First-principles data

[r2SCAN] CuAl2 in I4/mcm, Ar trapped at a vacancy of Al, Ar next to 11 Al and 4 Cu, including the vacancy's formation, Ar taken from Ar gas, removed Al referred to the pure element (remark: not checked against measurements): solution energy E_sol excluding zero-point energy = 5.00 eV, dissolution energy including zero-point vibrational energy = 5.04 eV
[optB86b-vdW on r2SCAN geometries] Mo2N in I4_1/amd, Ag_Mo (remark: not checked against measurements; the host's order may not be its lowest; the perfect host can distort, which makes this less sure; may not be converged with the cell's size): dissolution energy of Ag with elemental bulk Ag and Mo as reference states = 1.55 eV
[RPBE on rescaled r2SCAN geometries] Ir in Fm-3m, F_i, most stable position, F coordination: 4 Ir, F source: F2(g) (remark: not checked against measurements): solution energy E_sol excluding zero-point energy = 4.50 eV, ΔE_sol (with r2SCAN ZPE correction) = 4.56 eV
[r2SCAN] Ti in P6_3/mmc, O_i, ground-state site, O–Ti coordination number 6, oxygen uptake from H2O with H2 evolution (remark: this method missed its lab check on heats of solution): solution energy E_sol excluding zero-point energy = -3.57 eV, dissolution energy including zero-point vibrational energy = -3.78 eV
[PBE0-D3(BJ) on r2SCAN+rVV10 geometries] amorphous SiO2 with one OH group to six Si (modelled as Si36O75H6), one HF molecule, at one cell's lowest site, centred 1.65 Å from the nearest atom of the undisturbed glass, closest contact H to O 1.55 Å (remark: not checked against measurements; the glass is a bond-switching model): E_sol (vs. free gas, < 0 if bound) = -0.61 eV
[PBE0-D3(BJ) on r2SCAN+rVV10 geometries] a-SiCN:H (21 at.% H, Si46N32C26H28), one triplet O2 molecule, most stable site in a single supercell, center 2.13 Å from the nearest unperturbed host atom, shortest guest–host distance d(O–H) = 2.39 Å (remark: not checked against measurements; the glass is a bond-switching model; bonds of the glass change; the search can miss sites where the gas takes an electron or reacts; for the intact gas, which may also react with the glass): E_sol (vs. free gas, < 0 if bound) = -0.13 eV
[PBEsol on r2SCAN geometries] TiTaN2 in I4_1/amd, Cu_i, alloy with ordered site occupancies (remark: not checked against measurements): dissolution energy of Cu, referenced to bulk Cu = 7.65 eV
[r2SCAN] RuAl in Pm-3m, Si_Ru (remark: not checked against measurements): dissolution energy of Si with elemental bulk Si and Ru as reference states = 0.63 eV
[RPBE on r2SCAN geometries] TiB2 in P6/mmm, W_Ti (remark: not checked against measurements; may not be converged with the cell's size): dissolution energy of W with elemental bulk W and Ti as reference states = 2.01 eV
[r2SCAN] Sr_i in a-SiCN:H ([H] = 39 at.%), defect charge +2, EF at mid-gap, mean over cells (lowest-energy site in each) (remark: not checked against measurements; the glass is a bond-switching model; the glass settled further in some cells): dissolution energy relative to bulk Sr = -0.02 eV, solution energy referenced to the isolated Sr atom = -1.85 eV
[r2SCAN+rVV10 on rescaled r2SCAN geometries] Mo3Al in Pm-3n, Cl trapped at a vacancy of Al, Cl next to 11 Mo, including the vacancy's formation, Cl taken from Cl2 gas, removed Al referred to the pure element (remark: not checked against measurements): solution energy E_sol excluding zero-point energy = 4.39 eV, ΔE_sol (with r2SCAN ZPE correction) = 4.40 eV
[PBEsol on r2SCAN geometries] Ta atom inserted into amorphous W2N, relaxation started from the biggest holes in the network, averaged over sites (remark: not checked against measurements; a learned potential made the glass; the glass settled further at some sites): dissolution energy relative to bulk Ta = -0.71 eV
[DD-PBE0 on r2SCAN geometries] Ru atom inserted into amorphous Y2Si2O7, defect charge -1, EF at mid-gap, mean over cells (lowest-energy site in each) (remark: not checked against measurements; a learned potential made the glass): solution energy referenced to the isolated Ru atom = -0.16 eV
[r2SCAN+rVV10 on r2SCAN geometries] Mo atom inserted into amorphous Al2O3, defect charge +3, EF at mid-gap, mean over cells (lowest-energy site in each) (remark: not checked against measurements; a learned potential made the glass; the glass settled further in some cells): dissolution energy relative to bulk Mo = 2.07 eV, solution energy referenced to the isolated Mo atom = -3.92 eV
[PBEsol on r2SCAN geometries] TiN in Fm-3m, Mo_Ti (remark: not checked against measurements): dissolution energy of Mo with elemental bulk Mo and Ti as reference states = 3.01 eV
[optB86b-vdW on r2SCAN geometries] WSi2 in I4/mmm, interstitial Li (remark: not checked against measurements; may not be converged with the cell's size): dissolution energy of Li, referenced to bulk Li = 3.41 eV